Computed values

1. hydroxylated α-cristobalite SiO2(101) (single silanols, 4.9 OH/nm²), band of the O-H stretch of weakly hydrogen-bonded OH bonded to Si (one mode per cell) at the reacting site after the step O-SiMe3* + Sn(NMe2)4 → O-Sn(NMe2)3* + SiMe3(NMe2) (earlier: SiMe3(NMe2) binds at O-H and loses NMe2 as HNMe2), supercell cross-section 1.6 nm²: PBEsol (remark: the product may have lower forms) avg. bond length (stretching bonds) 0.984 Å
2. monoclinic zirconia, Ni_i, charge state +2, free-carrier scattering neglected, defect concentration 1×10²⁰ cm⁻³, lattice parameters a < b < c: r2SCAN + T-matrix and Boltzmann transport (remark: this method missed its lab check on dopants that give free carriers; the defect's scattering is probably a little low; the host's anharmonic force constants fit less well than usual) lattice thermal conductivity along the a axis at 300 K 9.27 W/(m·K), κL along b at 300 K 10.8 W/(m·K), lattice contribution to the thermal conductivity normal to both the a and b axes at 300 K 8.19 W/(m·K)